Simulation summary

MACE-MPA-0 (machine-learned potential) predicts that ZnCdAc4O8 [Cmmm] has a highest zone-centre vibration of the computed cell of 664.0 cm⁻¹.

SevenNet-0 (machine-learned potential) gives MgCuSTe [Cc] (remark: doubtful: it relaxed to a cell whose proportions differ from the given one's by over 8%) a highest zone-centre vibration of the computed cell of 325.6 cm⁻¹ and an energy of mixing from Cu2STe and Mg2STe in the I-42d structure of 55.95 meV/atom.

PET-OMat-S (machine-learned potential) gives W2AlInO8 [P-3m1] a highest zone-centre vibration of the computed cell of 944.8 cm⁻¹.

PBEsol gives LaYNb2O8 [I-4] a highest zone-centre vibration of the computed cell of 791.1 cm⁻¹.

PBEsol gives InGaS2 [I4/mcm] a highest zone-centre vibration of the computed cell of 384.8 cm⁻¹.

MACE-MPA-0+D3(BJ) (machine-learned potential) predicts that Rb6BiAsS8 [P-43m] has a highest zone-centre vibration of the computed cell of 362.6 cm⁻¹.

PET-OMat-S (machine-learned potential) predicts that Sr6Cu5AgZn6 [P-6] has a highest zone-centre vibration of the computed cell of 159.9 cm⁻¹.

PBEsol predicts that Sn3PbSe2Te2 [Fmm2] has a highest zone-centre vibration of the computed cell of 115.2 cm⁻¹ and an energy of mixing from Pb2SeTe and Sn2SeTe in the Pmm2 structure of 6.373 meV/atom.